Computed values

With rev-vdW-DF2, we obtain for the reaction Ru(C2H5)Cp(CO)2* → RuCp(CO)2* + C2H5* on Ru(0001) precovered with 7.5 CO per nm² (A = 1.59 nm²) (remark: this method missed its lab check on clean surfaces' barriers) an activation energy (Ea) relative to the adsorbed reactant state of 0.50 eV, an ETS − E(gas-phase reactant) of -2.00 eV and a change in transition-state energy from the clean surface, with both energies relative to the gas of 0.38 eV.
With r²SCAN on HSE06 geometries, we obtain for P on the In site neighboring P on the In site (P_{In}–P_{In}) in ZB indium(III) phosphide (charge +1, spin 1/2, about C1 symmetry, nucleus: P with 3 P at 2.18 to 2.26 Å, part of the defect, 2.63 Å from the atom with the most spin) (remark: this charge is never the stable one; the isotropic part lacks core polarization) a ³¹P isotropic hyperfine interaction a_iso of 1731 MHz and a ³¹P dipolar HFC A_dip (A∥ = A_iso + 2A_dip) of 62.2 MHz.
Calculations on a Ti atom (bonded to 3 N at 2.07 to 2.13 Å, 1 O at 2.16 Å and 1 Hf at 3.43 Å; 2.0 Å from the defect's centre; in the electrode's outer plane that the polarization points away from) at an O vacancy (1.4 Å outside the electrode's outer plane that the polarization points away from) in a stack of orthorhombic-phase Hf0.5Zr0.5O2 with TiN(111) top and bottom electrodes with LAK ΔSCF on r²SCAN geometries (remark: atoms' shifts narrowly missed their lab check; one small model of the interface; the stack's own moments are left out) yield a Ti 2p BE shift vs. the same atom without the defect of -0.18 eV.
With r²SCAN+rVV10, we obtain for the band of the symmetric C-H stretch of CH3 bonded to Si (3 modes per cell) at the reacting site before the step SiMe3* → SiMe2* + Me* (earlier: SiMe3(NMe2) dissociates at its bond to NMe2) on clean Ir(111) surface (simulation cell of 1.0 nm²) (remark: not checked against measurements) an IIR per cell (E ⊥ surface) of 7.4 km/mol.
Calculations on HfO2 in the orthorhombic Pbcn structure with 6.25% Gd on the cation sublattice and 1.56% charge-compensating vacancies on the O sublattice (lattice-matched to the polar phase's (111) plane under +3% biaxial strain, own minimum-energy orientation, cation disorder from a single Hf30Gd2O63 SQS) with HSE06 on r²SCAN+rVV10 geometries (remark: not checked against measurements) yield a relative energy with respect to the ferroelectric Pca2_1 film of 5.4 meV per formula unit.
With HSE06//r²SCAN+rVV10, we obtain for hydroxylated α-Al2O3(1-102), with 4.1 terminal OH and 4.1 bridging OH per nm², after adsorbing 6.6 HF per nm² (1.22 nm² cell) (remark: a rebuilt layer, which a real surface needn't reach; the starting surface has a lower form) a ΔE_vac vs. the unmodified surface (referenced to the potential deep in the slab) of 0.25 eV.
With r²SCAN ΔSCF on r²SCAN+rVV10 geometries, we obtain for a surface Si atom (bonded to 2 Si and 4 Ti, and to Si of the adsorbate; 0.1 Å above the adsorbate-free surface's top heavy atom; one of 2 alike) beside intact adsorbed SiH2 on bare C54-TiSi2(001) (coverage 0.64 per nm²) (remark: its lab check passed, but had no case like this; the thin slab distorts; the surface is metastable, as it has a lower form) a BE(Si 2p3/2) relative to the Fermi edge with single-line experimental calibration of 99.19 eV, a XPS chemical shift of Si 2p3/2 from the substrate component of 0.21 eV, an initial-state term of ΔEB(Si 2p3/2) relative to the substrate line of 0.26 eV and a ΔBE_final(Si 2p3/2) vs. substrate peak of -0.05 eV.
Calculations on Ta at the Σ13 (320)[001] symmetric tilt grain boundary in fcc Cu (one solute atom per 0.69 nm²) with r²SCAN (remark: only its sign was checked against measurements) yield a Rice-Wang change in work of separation per solute atom, solute at its most stable site on either fracture surface (negative if embrittling) of 0.42 eV and a ΔW_sep (solute at its lowest-energy fracture-surface site) of 0.10 J/m2.
Calculations on B on the N site neighboring Al at the B position (B_{N}–Al_{B}) in h-boron nitride (at the measured lattice, charge +1, spin 1/2, about Cs symmetry, nucleus: Al with 3 N at 1.77 to 1.99 Å, part of the defect, 2.19 Å from the atom with the most spin) with r²SCAN on HSE06 geometries (remark: the isotropic part lacks core polarization) yield an isotropic hyperfine parameter a for ²⁷Al of 164 MHz and an axial part b of the aluminum-27 hyperfine interaction (A∥ = A_iso + 2b) of 16.2 MHz.
Calculations on an O atom (bonded to 4 In; to 3 In and 1 Ga without the defect; 2.98 Å from the defect) at an O vacancy with one H 6.0 Å away (charge -1; as H on metal; the missing O was bonded to 1 In and 2 Ga; the metals nearest to the vacant site are In at 2.0 Å, Zn at 2.3 Å, Ga at 2.5 Å, Ga at 3.0 Å and In at 3.1 Å) in amorphous multicomponent oxide with In, Ga and Zn cations in a mole ratio of 2:3:1 with r²SCAN (remark: such values missed their lab check; a learned potential made the glass; it may ionize in a larger cell; metals trap two of the electrons, and in HSE06 such forms are almost never as stable as charge +1) yield a nuclear quadrupole coupling constant C_Q of ¹⁷O of 3.59 MHz and a ηQ of 0.52.
Calculations on an O atom (bonded to C, and to Cu of the surface) of intact adsorbed acetic acid on bare Cu2O (111) substrate (coverage 0.81 × 10¹⁴ cm⁻²) with HSE06 ΔSCF on r²SCAN+rVV10 geometries (remark: its lab check passed, but had no case like this; another termination may be more stable; the surface is metastable, as it has a lower form; includes a rearrangement of the slab) yield an EB(O 1s) (adsorbate-free surface E_vac = 0, calibrated to one experimental line) of 538.05 eV and a XPS chemical shift of O 1s from the substrate component of 2.38 eV.
Calculations on a single silver adatom on a bare RuO2(110) surface with r²SCAN+rVV10 (remark: this method missed its lab check on metal adatoms; the slab's magnetism may be an artefact) yield an adsorption energy referenced to the isolated gas-phase atom (negative if bound) of -1.717 eV.
With r²SCAN-D4//ωB97X-D3(BJ) (ωB97X-V for some structures), we obtain for the gas-phase Co(CH2CHCH2)(CO)3 + SiCl4 ligand-exchange product complex before dissociation into CoCl(CO)3 and SiCl3CH2CHCH2 (spin singlet) (remark: not checked against measurements) a 298 K enthalpy referenced to the isolated reactants of 20.4 kJ/mol.
Calculations on one impact of a neutral 50 eV Ar atom on bare m-HfO2(-111) surface (incidence at 30° to the normal, projectile path 0.55 Å from Hf 1.2 Å under the surface top and 1.68 Å from O 0.6 Å under the surface top, 0 K slab) with r²SCAN (remark: not checked against measurements; one trajectory, not a mean) yield a reaction energy for initial slab + free projectile → relaxed slab + outgoing species at rest of 3.87 eV.
Calculations on the reaction Ni(iPr-amd)2(g) + 5 Al(CH3CH(CH2)CH3)3(g) → NiAl3(s) + 2 Al(CH3CH(CH2)CH3)2(iPr-amd)(g) + 11 CH3C(CH2)CH3(g) + 11/2 H2(g) (iPr-amd: N,N'-diisopropylacetamidinate) with r²SCAN+rVV10//rev-vdW-DF2 (remark: this method missed its lab check, putting depositions too far uphill) yield an electronic energy change of the reaction, ΔE of 2.45 eV, a reaction free energy at 200 °C with each gas at 1 bar of -7.71 eV, a reaction free energy at 300 °C with each gas at 1 bar of -9.50 eV and a reaction free energy at 400 °C with each gas at 1 bar of -11.30 eV.
With ωB97M-V/SMD//B3LYP-D4, we obtain for the aqueous cleavage of the Si-Ge bond of SiH(GeH3)2-GeH3 (a cluster model of SiGe) by water (helped by H3PO4) (3 further explicit waters, etchant at 1 mol/L, direct path with no adduct) (remark: this method missed its lab check) a Gibbs free energy of the reactant complex relative to the separated reactants at 25 °C of 29.4 kJ/mol, a Gibbs energy of the first transition state relative to the separated reactants (Si-O forms, Si-Ge breaks and 2 H transfers, 25 °C) of 132.7 kJ/mol, a Gibbs free energy of the intermediate (bond cleaved, new group on the central atom) relative to the separated reactants at 25 °C of 123.2 kJ/mol, a ΔG(TS2, 3 H transfers) vs. separated reactants at 25 °C of 128.2 kJ/mol and a G(product complex) − G(separated reactants) at 25 °C of -6.2 kJ/mol.
With DD-PBE0 on HSE06 geometries, we obtain for Na at the Mg position neighboring B at the Mg position (Na_{Mg}–B_{Mg}) in magnesia (Fm-3m) (charge +1, spin 1/2, about C1 symmetry, nucleus: B with 3 O at 1.38 to 1.41 Å and 3 Mg at 2.41 to 2.45 Å, part of the defect, 2.96 Å from the atom with the most spin) a ¹¹B Fermi contact term A_iso of -0.09 MHz, a b(¹¹B) (A∥ = a + 2b) of 0.88 MHz, a ¹¹B quadrupolar coupling constant CQ of 3.59 MHz and an integrated spin magnetization in the atom's Voronoi volume of -0.001 electrons.
Calculations on the surface step H2* + I* → HI* + H* on the mixed Al/Sc-terminated Al3Sc(111) surface carrying 6.0 preadsorbed I per nm² (A = 1.16 nm²) with r²SCAN+rVV10//rev-vdW-DF2 (remark: the same calculation in rev-vdW-DF2 missed its lab check on clean surfaces' barriers; the barrier may be too high, as the path starts above the reactants' lowest state) yield an activation barrier with respect to the separately adsorbed reactants of 1.09 eV and a reverse reaction barrier with respect to separately adsorbed products of 0.43 eV.
With optB88-vdW on rev-vdW-DF2 geometries, we obtain for an ordered monolayer of the carboxylic acid C7H6O2 (R-COOH → RCOO* + ½ H2, R = phenyl) on bare Pd(111) surface (packing density 5.09 molecules/nm², 2 per supercell) (remark: not checked against measurements; r2SCAN+rVV10's magnetism here may be an artefact; without spin, though the layer may be magnetic) an energy change per molecule on reaction of the gas with the uncoated surface (negative if energy is released) of -0.88 eV.
With rev-vdW-DF2//r²SCAN+rVV10, we obtain for the etch step *TiCl2 + *O + HF(g) + HF(g) → *TiCl2-F + *O-H + HF(g), where F is shared with Ti (HF splitting its H-F bond over TiCl2 and O, with a second HF as the proton's relay) on chlorine-terminated rutile TiO2 (110) facet with 2.6 bridging and 2.6 singly coordinated Cl per nm² (initial bond lengths of one Ti at the site: Ti–O 1.83, 1.84, 1.96, 2.01 Å and Ti–Cl 2.47, 2.50 Å, 1.15 nm² cell) (remark: not checked against measurements; a barrierless path may exist; a higher saddle may lie on the way; includes the strain of a crowded layer; sensitive to the slab's thickness; the barrier may be largely the molecule's release from another site; the saddle covers only a later part of the step) an activation energy from the adsorbed state of 1.48 eV and a transition-state energy vs. reactants at infinite separation of -0.11 eV.
Calculations on a C atom (in C5H5Ru; bonded to H, 2 C and Ru; one of 5 alike) of the adsorbed product of the step RuCp2 → Ru(C5H5)* + C5H5* on Pt(111) surface with a 1/4 ML (2×2) oxygen overlayer in fcc hollow sites (coverage 0.94 × 10¹⁴ cm⁻²) with PBEsol ΔSCF on r²SCAN+rVV10 geometries (remark: not checked against measurements; the program warned about the relaxation's electronic state; the product may have lower forms) yield an EB(C 1s) + Φ(adsorbate-free surface) − EB(C 1s, C bonded to H, 2 C and Ru in RuCp2 gas) of 0.26 eV.
With LAK on r²SCAN geometries, we obtain for a Zn atom (neighbours O at 1.86, 1.94 and 1.95 Å; nearest metal In at 2.90 Å; 2.14 Å from the defect) at an O vacancy with one H 2.7 Å away (charge 0; as H on metal; the missing O was bonded to 2 In and 1 Zn; the metals nearest to the vacant site are In at 1.7 Å, Zn at 2.1 Å, In at 2.2 Å, In at 3.1 Å and Zn at 3.7 Å) in non-crystalline In-Zn oxide of metal composition In:Zn = 1:1 (remark: a learned potential made the glass; this form is never the stable one in HSE06) an integrated s spin density within the atom's PAW sphere of 0.002 electrons, a spin-up minus spin-down p occupancy of the atom's PAW sphere of 0.013 electrons and a l = 2 spin population in the atom's PAW augmentation sphere of 0.018 electrons.
With HSE06 on r²SCAN geometries, we obtain for a Ga atom (bonded to 4 O; 3.77 Å from the defect) at an O vacancy holding two H (charge +2; as one H on metal and a hydroxyl; the missing O was bonded to 2 In and 1 Ga; nearest metals Ga at 1.8 Å, In at 2.3 Å, In at 2.9 Å, In at 3.7 Å and Ga at 3.7 Å) in amorphous In-Ga oxide (In:Ga = 1:1) (remark: such values missed their lab check; a learned potential made the glass) a gallium-71 quadrupolar coupling C_Q of -21.9 MHz.
Calculations on Hf0.5Zr0.5O2:(Mg,W) in the polar Pca2₁ phase, on 6.25% and 6.25% of cation sites respectively (no applied stress, one SQS realization with cell contents Hf14Zr14Mg2W2O64) with r²SCAN (remark: not checked against measurements) yield a tr(ε∞)/3 of 4.92.
With HSE, we obtain for a N vacancy defect neighboring Li at the Al position (Vac_{N}–Li_{Al}) in wurtzite aluminum nitride (charge +2, spin 1/2, about Cs symmetry, nucleus: Al with 4 N at 1.87 to 1.88 Å, 1.88 Å from the atom with the most spin) a ²⁷Al CQ of -2.42 MHz, a quadrupolar asymmetry parameter ηQ of 0.41, an integrated spin magnetization in the atom's Voronoi volume of 0.000 electrons, a PAW-sphere s spin population of the atom of -0.003 electrons, a site-projected net spin of p character (PAW sphere) of -0.005 electrons and a d contribution to the site's PAW-sphere spin magnetisation of 0.005 electrons.
Calculations on the reaction Ru(acac)2(CO)2* → Ru(acac)2(CO)* + CO* on Al-terminated RuAl(100) precovered with 11.2 H per nm² (1.61 nm² cell, acac: acetylacetonate) with r²SCAN+rVV10//rev-vdW-DF2 (remark: the same calculation in rev-vdW-DF2 missed its lab check on clean surfaces' barriers; it binds differently on the clean surface) yield a change in transition-state energy from the clean surface, with both energies relative to the gas of -2.30 eV.
With DD-PBE0 on r²SCAN geometries, we obtain for an extra Ag atom in amorphous AlN (charge +1, Fermi level at mid-gap, mean over cells' lowest sites) (remark: not checked against measurements; a learned potential made the glass; the glass settled further in some cells) an E_sol (ref. free Ag atom) of -0.64 eV.
With rev-vdW-DF2, we obtain for DMA/IrO2(110), bare surface (molecular adsorption, coverage 0.83 nm⁻²) (remark: the thin slab distorts) a closest bonding distance of adsorbate N to surface Ir of 2.12 Å.
Calculations on an O atom (in C13H17O4Zr; bonded to C and O; accepting an H bond from O; one of 2 alike) of the adsorbed product of the step O-Zr(MeCp)2(OMe)* + O3 → O-Zr(MeCp)(OMe)(MeCpO3)* (earlier: Zr(MeCp)2Me(OMe) binds at O-H and loses Me as CH4) on (101) surface of α-cristobalite SiO2 with a single-silanol density of 4.9 nm⁻² (coverage 0.61 × 10¹⁴ cm⁻²) with r²SCAN ΔSCF on r²SCAN+rVV10 geometries (remark: not checked against measurements; the product may have lower forms) yield an O 1s XPS shift, initial-state part (ref. O bonded to O in O3 gas) of -0.34 eV.
Calculations on a gain peak (mostly the O-H stretch of weakly hydrogen-bonded OH bonded to Mo and Si; the higher in wavenumber of 2 such) in the infrared difference spectrum (after less before, reacting groups only, field normal to the surface, 20 cm-1 line width) of the step O-H* + MoO2Cl2 → O-MoO2Cl* + HCl on OH/4H-SiC(0001) (1 ML, Si on-top sites) (simulation cell of 1.0 nm²) with r²SCAN+rVV10 (remark: an idealized termination; the product may have lower forms) yield a harmonic vibrational wavenumber ν̃ of 3604 cm-1.
Calculations on Y at the La position neighboring N at the O position (Y_{La}–N_{O}) in hexagonal lanthana (P-3m1) (charge 0, spin 1/2, on the O site with 6 La at a mean 2.73 Å, about Cs symmetry, nucleus: La with 6 O at 2.36 to 2.72 Å and 1 N at 2.71 Å, 2.71 Å from the atom with the most spin, mean of 2 alike) with PBEsol on HSE06 geometries (remark: the isotropic part lacks core polarization) yield an A_iso(¹³⁹La) of 10.6 MHz and a lanthanum-139 axial hyperfine parameter b (with A∥ = a + 2b) of 16.1 MHz.
With HSE, we obtain for carbon substituting for oxygen together with added hydrogen near the amorphous Al2O3/amorphous InGaZnO4 interface (1.2 Å into the a-InGaZnO4 from interface 1) (remark: one site in one model; the passivant doesn't stay bonded at the defect; this method missed its lab check) a C-13 Fermi contact hyperfine constant A_iso of the most spin-polarized atom, charge state +2 of 57.5 MHz.